First-principles data

MnPdO4 [P21/c] by r2SCAN+rVV10 → largest atomic spin magnetic moment 2.518 μ_B
Zr2Cu2P3 [P-1] by GGA-PBEsol → DOS within ~0.4 eV of E_F 0.367 states/eV per atom
SrSnS2 (010) [Cm], 5.9 Å film by LDA → theoretical lowest direct bandgap 1.708 eV
Sc5Al3N8 [R-3m] by HSE06 → enthalpy of formation -1.7 eV atom⁻¹
In3Al3As4Sb2 [P2], Mg at the In position (next to 2 As and 2 Sb), 1 in 6 by HSE06 (remark: doubtful) → theoretical max. energy gap near E_F 0.901 eV
LiMnO2 [Fddd], neutral O self-interstitial, 32-atom cell by GGA-PBEsol → theoretical max. energy gap near E_F 0.770 eV, theoretical HOMO-LUMO energy gap ΔE_HL 0.770 eV
InGaAlN3 [P63mc], neutral In-on-Al antisite, 48-atom cell by r²SCAN → avg. 1NN radial relaxation around the defect (+ outward, − inward) 0.180 angstrom, largest host-atom relaxation distance 0.204 angstrom
HgGeSe (100) [Pmn21], 7.8 Å film by PBEsol+D3(BJ) → conduction band minimum below the vacuum level 4.2 eV